[DFT (LDA)] Cd3MgO4 (P3m1, no. 156), uniaxial [0001] strain of -0.5%: average transverse strain = 0.226 %
[DFT-r2SCAN] C2NbTa (P4/mmm, no. 123), uniaxial [110] strain of +1.5%: average transverse strain = -0.299 %
[DFT-PBEsol] AsB2Sb (R3m, no. 160), uniaxial [0001] strain of -2%: average transverse strain = 0.273 %
[DFT-PBEsol] wurtzite SZn, uniaxial [11-20] strain of +1.6%: average transverse strain = -0.480 %
[DFT-PBE] BaGeNi2Sn (I4mm, no. 107), uniaxial [110] strain of +3%: average transverse strain = -1.220 %
[DFT-r2SCAN] PbSe4SnZn (I-4, no. 82), uniaxial [001] strain of -2%: average transverse strain = 0.512 %
[PBE+D3(BJ)] 1T-IrTe2, uniaxial [11-20] strain of +0.75%: average transverse strain = -0.286 %
[DFT-PBEsol] CuLaOS (P4/nmm, no. 129), uniaxial [110] strain of +1.5%: average transverse strain = -0.499 %
[DFT-PBE] ZrTiO4 (I-4m2), +1.5% uniaxial strain along [001]: average transverse strain = -0.480 %
[PBE+D3(BJ)] VSnS3Se (P3m1), -2.4% uniaxial strain along [1-100]: average transverse strain = 0.749 %
[DFT-PBE] Au5Sr (P6/mmm, no. 191), uniaxial [0001] strain of +1.5%: average transverse strain = -0.508 %
[DFT-PBEsol] MoO12W3 (P4, no. 75), uniaxial [001] strain of +1%: average transverse strain = -0.176 %
[PBE+D3(BJ)] Mo3Se8W (P-6m2, no. 187), uniaxial [1-100] strain of -1%: average transverse strain = 0.184 %
[DFT-PBEsol] AgH8Li2N4Na (C2, no. 5), uniaxial [001] strain of +3.6%: average transverse strain = -1.036 %
[DFT-PBEsol] HgKSb (P6_3/mmc, no. 194), uniaxial [1-100] strain of -1.5%: average transverse strain = 0.627 %
[DFT-PBE] S3SiZn (R3c, no. 161), uniaxial [0001] strain of -1%: average transverse strain = 0.176 %